| Compound | Symmetry | System | Method | Remark | Result |
|---|---|---|---|---|---|
| the reaction MoHCp(CO)3* → MoHCp(CO)2* + CO* on Mo(110) precovered with 9.1 NH per nm² | - | 1.75 nm² cell | rev-vdW-DF2 | this method missed its lab check on clean surfaces' barriers; an adsorbed state may be short-lived; it may split as it lands; the layer has a lower arrangement that the search missed | intrinsic activation energy of the surface step, from the adsorbed reactant 0.29 eV |
| tetragonal STO | - | titanium monovacancy neighboring a lanthanum dopant on a strontium site, charge -3, atom: O with 1 Ti at 1.80 Å, 1 La at 2.51 Å and 3 Sr at 2.52 to 2.84 Å, 2.1 Å from the defect | r2SCAN meta-GGA | - | QTAIM atomic charge of O in the ground state -1.22 e; shift in the QTAIM atomic charge of O from its value in the defect-free crystal 0.09 e |
| reaction TiCp2* → Ti(cyclo[CCHCHCHCH])(Cp)* + H* on Si-terminated TiSi(210) (axes b < c < a) | - | - | RPBE//rev-vdW-DF2 | this method puts whole depositions too far uphill; the surface itself rearranges; an adsorbate's ring lies on the surface, and has nearly left its metal | ΔE_rxn (species adsorbed separately) -0.15 eV |
| bare iridium (111) substrate | - | band of the bend of CH bonded to two C, Ir and Ru (the 3rd highest in wavenumber of 3 such; 2 modes per cell) at the reacting site after the step Ru(EtCp)2 → C14H17Ru* + H* (Ru(EtCp)2 dissociates at a C-H bond of an ethyl's CH3), in-plane cell area of 1.0 nm² | rev-vdW-DF2 | not checked against measurements; the product may have lower forms | IR band intensity per simulation cell (electric field along the surface normal) 120 km/mol |
| amorphous InGaZnO4 | - | one Ne atom, at one cell's bottleneck, in a ring of 2 Ga, 1 In, 2 Zn and 5 O atoms, centred 0.91 Å from the nearest atom of the undisturbed glass, closest contact Ne to Zn 2.15 Å | PBE0-D3(BJ) on r2SCAN+rVV10 geometries | not checked against measurements; a learned potential made the glass; bonds of the glass change; the top is approximate, as no saddle converged | permeation barrier (highest point on the lowest-barrier path through the glass, relative to the free gas) 2.18 eV; Ea for diffusion (highest transition state on the easiest route through the glass vs. the most stable site) 1.52 eV |
| Zr on S's site in free-standing monolayer 2H-WS2 | - | - | HSE06 hybrid DFT | - | equilibrium charge state at midgap 0.00 e; highest thermodynamically stable charge state 1 e; most negative stable charge state 0.00 e |
| bare NiSi (010) substrate (Pnma axes, b < a, c) | - | Cl atom (bonded to Si of the surface; one of 2 alike) of intact adsorbed InCl3, surface concentration Γ = 0.89 nm⁻² | r2SCAN+rVV10 | the thin slab distorts; the surface is metastable, as it has a lower form; partly dissociated, with a bond stretched by over 18%; at best metastable, as a reacted form is lower | adsorbate–substrate bond distance d(Cl–Si) 2.16 Å; z coordinate relative to the highest non-hydrogen atom of the slab without adsorbate 2.1 Å |
| alpha-aluminum oxide | - | germanium dopant on an aluminum site neighboring a fluorine dopant on an oxygen site, charge +1, spin 1/2, about C1 symmetry, nucleus: Ge with 5 O at 1.88 to 2.13 Å, part of the defect and with the most spin | DD-PBE0 on HSE06 geometries | this charge is never the stable one | ⁷³Ge NQCC (eQV_zz/h) 25.8 MHz; spin density integrated over the atom's Voronoi cell 0.451 electrons |
| CHCHCC* on Al-terminated Ni2Al3(10-11) | - | - | rev-vdW-DF2 | - | shortest C–Al bond length between adsorbate and surface 2.00 Å; longest C-C bond length in the adsorbate 1.47 Å; C–H bond length in the adsorbate 1.10 Å |
| Sb-doped Σ13 (320)[001] symmetric tilt grain boundary in fcc Cu | - | Cu substitutional site, 2.7 Å off the boundary plane, 1 solute/0.69 nm² | r2SCAN meta-GGA | this method missed its lab check | impurity segregation energy with respect to the substitutional position in bulk Cu (negative = attractive) -0.70 eV |
| amorphous In-Ga oxide (In:Ga = 1:5) | - | In atom (bonded to 5 O and 1 H; to 6 O without the defect; 1.86 Å from the defect) at an O vacancy holding one H (charge -1; as H on metal; the missing O was bonded to 1 In and 2 Ga; nearest metals Ga at 1.3 Å, Ga at 2.0 Å, In at 2.2 Å, Ga at 3.5 Å and Ga at 3.6 Å) | LAK on r2SCAN geometries | such values missed their lab check, which had only other elements; a learned potential made the glass; metals trap two of the electrons, and in HSE06 such forms are almost never as stable as charge +1 | QCC C_Q for In-115 250 MHz |
| the gas-phase ligand exchange RhCl3 + BBr3 → RhBrCl2 + BBr2Cl | - | - | PBE0-D3(BJ)//ωB97X-D3(BJ) | not checked against measurements; a ground state's spin is unsure | enthalpy of reaction at 298 K -36.2 kJ/mol |
| ScPtGa | Pnma, No. 62 | - | LAK | not checked against measurements | resistivity–mean free path product for transport along a, constant-λ approximation 9.78 ×10⁻¹⁶ Ω m²; ρλ along the b axis at constant λ 13.8 ×10⁻¹⁶ Ω m²; ρλ along the c axis at constant λ 22.9 ×10⁻¹⁶ Ω m²; directionally averaged resistivity–mean free path product, constant-λ approximation 13.7 ×10⁻¹⁶ Ω m² |
| α-AlF3(01-12) at its sixfold site | - | reaction Al* + 3 F* + 3 CH3SH(g) → Al vacancy + Al(SCH3)3(g) + 3 HF(g) at a top Al atom (originally bonded to 6 F), 1.92 nm² cell | RPBE//r2SCAN+rVV10 | r2SCAN+rVV10 missed its lab check on which materials etch | total reaction energy per atom removed 5.54 eV |
| ferromagnetic Co(0001) surface with one top-plane Co atom replaced by Zr | - | - | BEEF-vdW on rescaled rev-vdW-DF2 geometries | the same calculation in rev-vdW-DF2 missed its lab check on pure metals | Zr_Co defect formation energy (μ_Zr from solid Zr, μ_Co from ferromagnetic bulk Co) -0.59 eV; energy of the impurity at this site relative to the same kind of site 4.0 Å deep (negative means more stable here) -0.93 eV |
| clean (111) surface of Al | - | reaction BCl3 → BCl2* + Cl* (dissociative adsorption), A = 1.10 nm² per surface cell | rev-vdW-DF2//r2SCAN+rVV10 | r2SCAN+rVV10 missed its lab check on barriers | energy barrier measured from the adsorbed state 0.06 eV; apparent barrier referenced to separated reactants -0.55 eV; barrier for the reverse reaction 0.11 eV; maximum uphill energy along the reaction pathway, from any state to any later one 0.06 eV |